First-principles data

With DFT (PBEsol), we obtain for TiPdNiSi (space group F-43m) a lowest optical phonon at the zone centre (negative if imaginary) of 68.41 cm⁻¹.